First-principles data

Q: What does SevenNet-l3i5 (machine-learned potential) give for Mn3LiC [Pm-3m, No. 221]?
A: The E_f is 0.0 eV atom⁻¹.

Task: estimate the LDA result for ZrIr3Ge2Si2 [Pm] (remark: doubtful: it includes the strain energy of another functional's geometry).
Answer: E_f -0.4 eV atom⁻¹

Q: What does r²SCAN give for In2B2Al3Sb7 [R3m, No. 160]?
A: The E_f is 0.1 eV atom⁻¹.

Q: What does optB88-vdW give for C14H12F4I2N2 [P2_1/c, No. 14] (remark: doubtful: it includes the strain energy of another functional's geometry)?
A: The E_f is -0.3 eV atom⁻¹.

Q: What does WC give for InAl2B2As5 [P1] (P1 order with 63% unlike pairs) (remark: doubtful: it includes the strain energy of another functional's geometry)?
A: The E_f is -0.1 eV atom⁻¹.

Q: What does TM give for Hf3PtS6Se2 [C2/m] (remark: doubtful: it includes the strain energy of another functional's geometry)?
A: The E_f is -1.2 eV atom⁻¹.

Q: What does PBEsol give for Ga2NiCo2RhFe2 [P-4m2, No. 115]?
A: The E_f is -0.2 eV atom⁻¹.

Task: estimate the PBEsol result for MnV2 [I4/mmm, No. 139].
Answer: E_f -0.3 eV atom⁻¹

Q: What does PBEsol give for Bi2Si2O7 [C2/m]?
A: The E_f is -2.2 eV atom⁻¹.

Task: estimate the LDA result for Sn5MgO6 [P4mm, No. 99] (remark: doubtful: it includes the strain energy of another functional's geometry).
Answer: E_f -1.5 eV atom⁻¹

Task: estimate the WC result for LaCuF4 [P4/mmm].
Answer: E_f -2.9 eV atom⁻¹

Q: What does PET-OMat-S (machine-learned potential) give for Mo2Co2Nb3 [R-3m, No. 166]?
A: The E_f is 0.2 eV atom⁻¹.

Task: estimate the PBEsol result for MoAu2O4 [Fd-3m, No. 227].
Answer: E_f -0.7 eV atom⁻¹

Task: estimate the LDA result for Sn4Ta4TeSe3 [I4mm].
Answer: E_f -0.1 eV atom⁻¹

Q: What does SevenNet-l3i5 (machine-learned potential) give for RbAsF4 [C2, No. 5]?
A: The E_f is -2.5 eV atom⁻¹.

Q: What does r²SCAN give for InCoRh2 [I4/mmm, No. 139] (remark: doubtful: the cell isn't fully relaxed)?
A: The E_f is -0.2 eV atom⁻¹.